Formula & Space group & Functional & Density of states within about 0.4 eV of the Fermi level [states/eV per atom] \\
\hline
SrCa2Zn9 & C2/m & r²SCAN+SOC & 0.393 \\